{"compound": "NiAl", "space_group": "Pm-3m", "system": "cleavage fracture on (110) planes, nickel and aluminum in the top layer of each fracture surface, split between planes spaced 2.02 Å apart", "method": "PBEsol on rescaled r²SCAN geometries", "remark": "not checked against measurements", "ideal work of separation to form two surfaces relaxed with (1×1) periodicity [J/m2]": 3.63, "unrelaxed cleavage energy (total for both faces) [J/m2]": 3.80, "σ_max of the rigid traction–separation curve (estimated at the r²SCAN peak position) [GPa]": 26.8}
{"compound": "Ir", "space_group": "Fm-3m", "system": "cleavage fracture on (111) planes, fracture between adjacent planes of atoms initially 2.22 Å apart", "method": "r²SCAN+rVV10 on r²SCAN geometries", "remark": "not checked against measurements", "ideal work of separation to form two surfaces relaxed with (1×1) periodicity [J/m2]": 5.90, "unrelaxed cleavage energy (total for both faces) [J/m2]": 6.00, "σ_max of the rigid traction–separation curve (estimated at the r²SCAN peak position) [GPa]": 45.4}
{"compound": "Al", "space_group": "Fm-3m", "system": "cleavage through a sheet of P on Al sites in the (111) plane, 3.63 P per nm² or 1 per 4 primitive cells of the plane, neutral cell, cut between atomic planes 2.30 Å apart", "method": "RPBE on rescaled r²SCAN geometries", "remark": "not checked against measurements", "ideal work of separation to form two relaxed surfaces [J/m2]": 1.041}
{"compound": "hcp Ru(0001) / about 10 Å of melt-quenched Ta / hcp Ru(0001) junction", "system": "small samples, N = 3, lowest-energy one taken, film stack named from the bottom layer upward, close-packed directions parallel", "method": "GGA-PBEsol", "remark": "the same calculation in r2SCAN missed its lab check; a learned potential made the glass; the parted faces rebuild", "work of separation with relaxation, at the weakest rigid cut [J/m2]": 4.94}
{"compound": "Be", "space_group": "P6_3/mmc", "system": "cleavage fracture on (10-11) planes, fracture between adjacent planes of atoms initially 1.43 Å apart", "method": "RPBE on rescaled r²SCAN geometries", "remark": "not checked against measurements", "ideal work of separation to form two surfaces relaxed with (1×1) periodicity [J/m2]": 3.53, "unrelaxed cleavage energy (total for both faces) [J/m2]": 3.63, "σ_max of the rigid traction–separation curve (estimated at the r²SCAN peak position) [GPa]": 34.4}
{"compound": "CoAl", "space_group": "Pm-3m", "system": "cleavage on the (111) plane, cut between atomic planes 0.81 Å apart, with Al outermost on one side and Co on the other", "method": "r²SCAN", "remark": "not checked against measurements; r2SCAN probably overstates the clean faces' magnetism", "ideal work of separation to form two surfaces relaxed with (1×1) periodicity [J/m2]": 5.59, "unrelaxed cleavage energy (total for both faces) [J/m2]": 5.76, "maximum traction under rigid separation [GPa]": 35.2, "critical opening δ_c at peak cohesive stress [Å]": 0.6, "ideal work of separation per severed bond (no relaxation) [eV]": 0.41}
{"compound": "Mo", "space_group": "Im-3m", "system": "decohesion at a (100) layer of interstitial hydrogen atoms, H coverage of the plane 20.14 atoms nm⁻² or 2 per primitive 1×1 cell, no net cell charge, cleavage through a 1.58 Å interlayer gap", "method": "PBEsol on rescaled r²SCAN geometries", "remark": "not checked against measurements; may be of another magnetic state; may depend on the slab's thickness", "ideal work of separation to form two relaxed surfaces [J/m2]": 4.27}
{"compound": "TaC", "space_group": "Fm-3m", "system": "cleavage on the (111) plane, with a stepped cut in a cell of 6.31 × 6.31 Å at 60°", "method": "PBEsol on rescaled r²SCAN geometries", "remark": "not checked against measurements", "relaxed cleavage energy (sum over both faces, most stable structure found in r2SCAN) [J/m2]": 6.89}
{"compound": "Cu", "space_group": "Fm-3m", "system": "(111) cleavage through a layer of substitutional Y on Cu sites, 4.52 Y atoms/nm² (1 per 4 primitive surface cells), charge-neutral supercell, cleaved between atomic layers 2.06 Å apart", "method": "PBEsol on rescaled r²SCAN geometries", "remark": "not checked against measurements", "ideal work of separation to form two relaxed surfaces [J/m2]": 1.781}
{"compound": "PbTe", "space_group": "Fm-3m", "system": "cleavage fracture on (110) planes, stepped fracture surface, lateral cell size 6.54 Å by 9.24 Å", "method": "r²SCAN", "remark": "not checked against measurements", "relaxed cleavage energy (sum over both faces, most stable structure found in r2SCAN) [J/m2]": 0.592}
{"compound": "ZnSe", "space_group": "F-43m", "system": "cleavage fracture on (110) planes, zinc and selenium in the top layer of each fracture surface, split between planes spaced 2.00 Å apart", "method": "r²SCAN+rVV10 on r²SCAN geometries", "remark": "not checked against measurements", "ideal work of separation to form two surfaces relaxed with (1×1) periodicity [J/m2]": 1.10, "unrelaxed cleavage energy (total for both faces) [J/m2]": 1.851, "σ_max of the rigid traction–separation curve (estimated at the r²SCAN peak position) [GPa]": 11.9}
{"compound": "Al2O3", "space_group": "R-3c", "system": "cleavage on the (0001) plane, corundum-type structure, cut between atomic planes 0.48 Å apart, with Al outermost on both sides", "method": "r²SCAN+rVV10 on r²SCAN geometries", "remark": "not checked against measurements", "ideal work of separation to form two surfaces relaxed with (1×1) periodicity [J/m2]": 4.27, "unrelaxed cleavage energy (total for both faces) [J/m2]": 8.44, "σ_max of the rigid traction–separation curve (estimated at the r²SCAN peak position) [GPa]": 56.2}
{"compound": "C", "space_group": "Fd-3m", "system": "cleavage fracture on (111) planes, reconstructed surfaces, 2.52 Å × 4.36 Å periodic cell, split where the atomic layer spacing is 1.54 Å", "method": "r²SCAN+rVV10 on r²SCAN geometries", "remark": "not checked against measurements", "relaxed cleavage energy (sum over both faces, most stable structure found in r2SCAN) [J/m2]": 8.34}
{"compound": "RhAl", "space_group": "Pm-3m", "system": "cleavage fracture on (111) planes, interlayer spacing 0.86 Å at the cut, Al termination on one face and Rh on the other", "method": "r²SCAN", "remark": "not checked against measurements", "ideal work of separation to form two surfaces relaxed with (1×1) periodicity [J/m2]": 4.90, "unrelaxed cleavage energy (total for both faces) [J/m2]": 5.25, "maximum traction under rigid separation [GPa]": 30.7, "critical opening δ_c at peak cohesive stress [Å]": 0.6, "ideal work of separation per severed bond (no relaxation) [eV]": 0.42}
{"compound": "SiC", "space_group": "P6_3mc", "system": "cleavage fracture on (10-10) planes, 4H polytype, interlayer spacing 0.89 Å at the cleavage plane, mixed Si/C termination on both faces", "method": "r²SCAN+rVV10 on r²SCAN geometries", "remark": "not checked against measurements", "ideal work of separation to form two surfaces relaxed with (1×1) periodicity [J/m2]": 6.85, "unrelaxed cleavage energy (total for both faces) [J/m2]": 8.03, "σ_max of the rigid traction–separation curve (estimated at the r²SCAN peak position) [GPa]": 57.2}
{"compound": "CoSi2", "space_group": "Fm-3m", "system": "cleavage fracture on (100) planes, fluorite-type structure, with a stepped cut in a cell of 5.31 × 5.31 Å", "method": "r²SCAN+rVV10 on r²SCAN geometries", "remark": "not checked against measurements; r2SCAN probably overstates the clean faces' magnetism", "relaxed cleavage energy (sum over both faces, most stable structure found in r2SCAN) [J/m2]": 5.45}
{"compound": "MgO", "space_group": "Fm-3m", "system": "cleavage fracture on (211) planes, stepped fracture surface, lateral cell size 5.93 Å by 7.27 Å", "method": "HSE06 on r²SCAN geometries", "remark": "not checked against measurements", "relaxed cleavage energy (sum over both faces, most stable structure found in r2SCAN) [J/m2]": 4.29}
{"compound": "NbC", "space_group": "Fm-3m", "system": "cleavage fracture on (110) planes, niobium and carbon in the top layer of each fracture surface, split between planes spaced 1.58 Å apart", "method": "RPBE on rescaled r²SCAN geometries", "remark": "not checked against measurements; may be of another magnetic state; may depend on the slab's thickness", "ideal work of separation to form two surfaces relaxed with (1×1) periodicity [J/m2]": 5.50}
{"compound": "Ru", "space_group": "P63/mmc", "system": "cleavage on the (11-20) plane, cut between atomic planes 1.35 Å apart", "method": "r²SCAN+rVV10 on r²SCAN geometries", "remark": "not checked against measurements; r2SCAN probably overstates the clean faces' magnetism", "ideal work of separation to form two surfaces relaxed with (1×1) periodicity [J/m2]": 7.96, "unrelaxed cleavage energy (total for both faces) [J/m2]": 8.15, "σ_max of the rigid traction–separation curve (estimated at the r²SCAN peak position) [GPa]": 47.6}
{"compound": "Nb", "space_group": "Im-3m", "system": "cleavage on the (100) plane, cut between atomic planes 1.65 Å apart", "method": "RPBE on rescaled r²SCAN geometries", "remark": "not checked against measurements", "ideal work of separation to form two surfaces relaxed with (1×1) periodicity [J/m2]": 4.33, "unrelaxed cleavage energy (total for both faces) [J/m2]": 4.73, "σ_max of the rigid traction–separation curve (estimated at the r²SCAN peak position) [GPa]": 26.0}
{"compound": "WC", "space_group": "P-6m2", "system": "cleavage fracture on (0001) planes, WC structure, interlayer spacing of 1.42 Å at the cleavage plane before separation, one face C-terminated and the other W-terminated", "method": "PBEsol on rescaled r²SCAN geometries", "remark": "not checked against measurements", "ideal work of separation to form two surfaces relaxed with (1×1) periodicity [J/m2]": 10.35, "unrelaxed cleavage energy (total for both faces) [J/m2]": 12.53, "σ_max of the rigid traction–separation curve (estimated at the r²SCAN peak position) [GPa]": 98.7}
{"compound": "FeAl", "space_group": "Pm-3m", "system": "cleavage fracture on (100) planes, cut between atomic planes 1.42 Å apart, with Fe outermost on one side and Al on the other, reconstructed in a cell of 2.84 × 5.68 Å", "method": "r²SCAN+rVV10 on r²SCAN geometries", "remark": "not checked against measurements", "relaxed cleavage energy (sum over both faces, most stable structure found in r2SCAN) [J/m2]": 5.43}
{"compound": "RuSi", "space_group": "Pm-3m", "system": "cleavage fracture on (111) planes, interlayer spacing 0.84 Å at the cut, Ru termination on one face and Si on the other", "method": "r²SCAN", "remark": "not checked against measurements", "ideal work of separation to form two surfaces relaxed with (1×1) periodicity [J/m2]": 4.18, "unrelaxed cleavage energy (total for both faces) [J/m2]": 4.75, "maximum traction under rigid separation [GPa]": 31.8, "critical opening δ_c at peak cohesive stress [Å]": 0.45, "ideal work of separation per severed bond (no relaxation) [eV]": 0.36}
{"compound": "Ti", "space_group": "P6_3/mmc", "system": "cleavage fracture on (0001) planes, fracture between adjacent planes of atoms initially 2.32 Å apart", "method": "r²SCAN", "remark": "not checked against measurements; in r2SCAN the structure is unstable, or nearly so, even before it's strained; r2SCAN probably overstates the clean faces' magnetism", "ideal work of separation to form two surfaces relaxed with (1×1) periodicity [J/m2]": 3.96, "unrelaxed cleavage energy (total for both faces) [J/m2]": 4.10, "maximum traction under rigid separation [GPa]": 23.6, "critical opening δ_c at peak cohesive stress [Å]": 0.95, "ideal work of separation per severed bond (no relaxation) [eV]": 0.64}
{"compound": "ZrC", "space_group": "Fm-3m", "system": "cleavage fracture on (111) planes, interlayer spacing 1.36 Å at the cut, Zr termination on one face and C on the other", "method": "PBEsol on rescaled r²SCAN geometries", "remark": "not checked against measurements; may depend on the slab's thickness; may be of another magnetic state", "ideal work of separation to form two surfaces relaxed with (1×1) periodicity [J/m2]": 9.03}
{"compound": "GaSb", "space_group": "F-43m", "system": "cleavage fracture on (110) planes, gallium and antimony in the top layer of each fracture surface, split between planes spaced 2.17 Å apart", "method": "PBEsol on rescaled r²SCAN geometries", "remark": "not checked against measurements", "ideal work of separation to form two surfaces relaxed with (1×1) periodicity [J/m2]": 1.125, "unrelaxed cleavage energy (total for both faces) [J/m2]": 1.915, "σ_max of the rigid traction–separation curve (estimated at the r²SCAN peak position) [GPa]": 12.1}
{"compound": "In", "space_group": "I4/mmm", "system": "cleavage fracture on (101) planes, body-centred tetragonal structure, cut between atomic planes 2.72 Å apart", "method": "r²SCAN+rVV10 on r²SCAN geometries", "remark": "not checked against measurements; in r2SCAN the structure is unstable, or nearly so, even before it's strained", "ideal work of separation to form two surfaces relaxed with (1×1) periodicity [J/m2]": 1.036, "unrelaxed cleavage energy (total for both faces) [J/m2]": 1.036, "σ_max of the rigid traction–separation curve (estimated at the r²SCAN peak position) [GPa]": 5.13}
{"compound": "AuAl2", "space_group": "Fm-3m", "system": "cleavage fracture on (100) planes, CaF2-type, cut across a 1.50 Å interplanar gap to give one Al- and one Au-terminated surface", "method": "r²SCAN", "remark": "not checked against measurements", "ideal work of separation to form two surfaces relaxed with (1×1) periodicity [J/m2]": 3.35, "unrelaxed cleavage energy (total for both faces) [J/m2]": 3.45, "maximum traction under rigid separation [GPa]": 20.4, "critical opening δ_c at peak cohesive stress [Å]": 0.7, "ideal work of separation per severed bond (no relaxation) [eV]": 0.65}
{"compound": "Si", "space_group": "Fd-3m", "system": "cleavage fracture on (110) planes, stepped fracture surface, lateral cell size 7.69 Å by 10.88 Å", "method": "HSE06 on r²SCAN geometries", "remark": "not checked against measurements", "relaxed cleavage energy (sum over both faces, most stable structure found in r2SCAN) [J/m2]": 3.37}
{"compound": "TaAl3", "space_group": "I4/mmm", "system": "cleavage fracture on (110) planes, D022 structure, cut between atomic planes 1.36 Å apart, with Al outermost on one side and Ta and Al on the other", "method": "PBEsol on rescaled r²SCAN geometries", "remark": "not checked against measurements", "ideal work of separation to form two surfaces relaxed with (1×1) periodicity [J/m2]": 3.51, "unrelaxed cleavage energy (total for both faces) [J/m2]": 4.59, "σ_max of the rigid traction–separation curve (estimated at the r²SCAN peak position) [GPa]": 30.8}